aqueous oxidation of the Si-P bond of SiH2(OH)-PH2 (a cluster model of phosphorus-doped silicon) by peracetic acid, 3 more waters included explicitly, 1 mol dm⁻³ etchant, oxidation proceeds stepwise | PBE0-D3(BJ)/SMD//B3LYP-D4 (remark: this method missed its lab check; B3LYP-D4 and ωB97M-V disagree, so the saddle may be misplaced) | Gibbs energy barrier at 25 °C (largest rise from the reactants or any minimum reached first): 74.1 kJ/mol | log10 of the Eyring rate per bond in s⁻¹ (25 °C, 1 mol/L of etchant): -0.2
the aqueous cleavage of the Si-N bond of Si(OSi(OH)3)(OH)2-NHSiH3 (a cluster model of nitride with silica on it) by HF2⁻, 3 further explicit waters, etchant at 1 mol/L, associative path | ωB97M-V/C-PCM//B3LYP-D4 (remark: this method missed its lab check; ωB97M-V's Si-N barriers are far below those from measured etch rates) | Gibbs energy barrier at 25 °C (largest rise from the reactants or any minimum reached first): 47.4 kJ/mol | log10 of the Eyring rate per bond in s⁻¹ (25 °C, 1 mol/L of etchant): 4.5
Si-Si bond cleavage in Si(OH)F2-SiH3 (a cluster model of silicon) by HF in aqueous solution, 3 extra explicit H2O, [etchant] = 1 M, associative pathway | r2SCAN-D4/SMD//B3LYP-D4 (remark: this method missed its lab check) | Gibbs energy barrier at 25 °C (largest rise from the reactants or any minimum reached first): 87.9 kJ/mol | log10 of the Eyring rate per bond in s⁻¹ (25 °C, 1 mol/L of etchant): -2.6
aqueous cleavage of the Si-C bond of Si(OH)3-CH2OH (a cluster model of a low-k film, as made or after a plasma) by HF2⁻, 3 extra explicit H2O, [etchant] = 1 M, associative pathway | ωB97M-V/SMD//B3LYP-D4 (remark: this method missed its lab check; B3LYP-D4 and ωB97M-V disagree, so the saddle may be misplaced) | Gibbs energy barrier at 25 °C (largest rise from the reactants or any minimum reached first): 134.0 kJ/mol | log10 of the Eyring rate per bond in s⁻¹ (25 °C, 1 mol/L of etchant): -10.7 | log10 of the second-order Eyring rate constant per bond in L mol⁻¹ s⁻¹ (25 °C, dilute limit): -10.7
the aqueous cleavage of the Si-O bond of Si(OSiH3)2(OH)-OSiH3 (a cluster model of SiO2) by water (helped by NH4⁺), 3 further explicit waters, etchant at 1 mol/L, associative path | LC-ωPBE-D3(BJ)/SMD//B3LYP-D4 (remark: this method missed its lab check) | Gibbs energy barrier at 25 °C (largest rise from the reactants or any minimum reached first): 87.9 kJ/mol | log10 of the Eyring rate per bond in s⁻¹ (25 °C, 1 mol/L of etchant): -2.6
H2PO4⁻-assisted hydrolysis of the Si–O bond in Si(OSiH3)2(OH)-OSiH3 (SiO2 cluster model) in aqueous solution, 3 extra explicit H2O, [etchant] = 1 M, associative pathway | ωB97M-V/SMD//B3LYP-D4 (remark: this method missed its lab check) | Gibbs energy barrier at 25 °C (largest rise from the reactants or any minimum reached first): 58.8 kJ/mol | log10 of the Eyring rate per bond in s⁻¹ (25 °C, 1 mol/L of etchant): 2.5 | log10 of the second-order Eyring rate constant per bond in L mol⁻¹ s⁻¹ (25 °C, dilute limit): 2.5
Sn-O bond breaking (Sn-oxo resist model cluster: Sn(OH)3-OSn(OH)2CH3, reagent: HCl, solvent: water), 3 more waters included explicitly, 1 mol dm⁻³ etchant with its components already associated, metal first takes up the new ligand | ωB97M-V/C-PCM//B3LYP-D4 (remark: this method missed its lab check; the metal has fewer neighbors than in many solids, so may react far more easily than its film; the metal may hold too few waters; ωB97M-V's barriers on metals are below measured ones; forms with a further bridge, which can be much lower, were left out) | Gibbs energy barrier at 25 °C (largest rise from the reactants or any minimum reached first): 30.0 kJ/mol | log10 of the Eyring rate per bond in s⁻¹ (25 °C, 1 mol/L of preassociated etchant): 7.5
the aqueous oxidation of the Ga-As bond of Ga(OH)2(H2O)-AsH2 (a cluster model of GaAs) by H2O2, no further explicit waters, etchant at 1 mol/L, multistep oxidation | PBE0-D3(BJ)/SMD//B3LYP-D4 (remark: this method missed its lab check; B3LYP-D4 and ωB97M-V disagree, so the saddle may be misplaced; the metal has fewer neighbors than in many solids, so may react far more easily than its film; the metal may hold too few waters; ωB97M-V's barriers on metals are below measured ones) | Gibbs energy barrier at 25 °C (largest rise from the reactants or any minimum reached first): 102.2 kJ/mol | log10 of the Eyring rate per bond in s⁻¹ (25 °C, 1 mol/L of etchant): -5.1
Y–O cleavage reaction Y(OH)2(H2O)–OSi(OH)3 + H2O2 in water (yttrium silicate cluster model, O–O bond unbroken), 3 additional explicit H₂O, etchant at 1 mol L⁻¹, path starting with binding of the new group at the metal center | LC-ωPBE-D3(BJ)/SMD//B3LYP-D4 (remark: this method missed its lab check; the metal has fewer neighbors than in many solids, so may react far more easily than its film; the metal may hold too few waters; ωB97M-V's barriers on metals are below measured ones; forms with a further bridge, which can be much lower, were left out) | Gibbs energy barrier at 25 °C (largest rise from the reactants or any minimum reached first, even off the path): 49.7 kJ/mol | log10 of the Eyring rate per bond in s⁻¹ (25 °C, 1 mol/L of etchant): 4.1
the aqueous cleavage of the Si-Si bond of SiH(OH)-SiH2 in the ring SiH(OH)(SiH2)3 (a cluster model of amorphous silicon) by HF2⁻, 3 further explicit waters, etchant at 1 mol/L, associative path | LC-ωPBE-D3(BJ)/SMD//B3LYP-D4 (remark: this method missed its lab check) | Gibbs energy barrier at 25 °C (largest rise from the reactants or any minimum reached first): 52.1 kJ/mol | log10 of the Eyring rate per bond in s⁻¹ (25 °C, 1 mol/L of etchant): 3.7
aqueous cleavage of the B-N bond of B(OH)2-NHB(NH2)2 (a cluster model of boron nitride) by HF2⁻, 3 extra explicit H2O, [etchant] = 1 M, associative pathway | r2SCAN-D4/SMD//B3LYP-D4 (remark: this method missed its lab check) | Gibbs energy barrier at 25 °C (largest rise from the reactants or any minimum reached first): 51.4 kJ/mol | log10 of the Eyring rate per bond in s⁻¹ (25 °C, 1 mol/L of etchant): 3.8
hydrolysis of the Si–N bond in the SiBN cluster model Si(OH)3-NHBH2 by H2O in aqueous solution, in pure water, 3 extra waters treated explicitly, direct reaction without adduct formation, not the most favorable pathway found | DLPNO-CCSD(T)/CBS//B3LYP-D4 plus ωB97M-V/SMD solvation (remark: this method missed its lab check; ωB97M-V's Si-N barriers are far below those from measured etch rates) | Gibbs energy barrier at 25 °C (largest rise from the reactants or any minimum reached first): 122.8 kJ/mol
aqueous reaction SiF3-N(SiH3)2 + HF2⁻ (Si–N scission, SiN_x cluster model), 3 extra explicit H2O, [etchant] = 1 M, associative pathway | r2SCAN-D4/SMD//B3LYP-D4 (remark: this method missed its lab check; ωB97M-V's Si-N barriers are far below those from measured etch rates) | Gibbs energy barrier at 25 °C (largest rise from the reactants or any minimum reached first): 25.4 kJ/mol | log10 of the Eyring rate per bond in s⁻¹ (25 °C, 1 mol/L of etchant): 8.4
B-O bond-breaking step in the acid hydrolysis of borosilicate glass by aqueous H3O⁺ (cluster model BF2-OSi(OH)3), 3 extra explicit H2O, [etchant] = 1 M, associative pathway | ωB97M-V/C-PCM//B3LYP-D4 (remark: this method missed its lab check; rough, as its top isn't a saddle; a lower path may exist; probably too high, as the hydronium must stay beside the bond) | Gibbs energy barrier at 25 °C (largest rise from the reactants or any minimum reached first): 59.6 kJ/mol | log10 of the Eyring rate per bond in s⁻¹ (25 °C, 1 mol/L of etchant): 2.3
aq. HO2⁻ oxidation of Si(OH)F2-SiH3 (Si-Si bond, Si cluster model), 3 more waters included explicitly, 1 mol dm⁻³ etchant, oxidation proceeds stepwise | DLPNO-CCSD(T)/CBS//B3LYP-D4 plus ωB97M-V/SMD solvation (remark: this method missed its lab check) | Gibbs energy barrier at 25 °C (largest rise from the reactants or any minimum reached first): 41.8 kJ/mol | log10 of the Eyring rate per bond in s⁻¹ (25 °C, 1 mol/L of etchant): 5.5
wet-etch reaction in which aqueous OH⁻ breaks the Si-Si bond of silicon modeled as a Si(SiH3)3-SiH3 cluster, 3 additional explicit waters, etchant concentration 1 mol/L, associative mechanism, alternative to the lowest-energy path located | ωB97M-V/C-PCM//B3LYP-D4 (remark: this method missed its lab check) | Gibbs energy barrier at 25 °C (largest rise from the reactants or any minimum reached first): 74.7 kJ/mol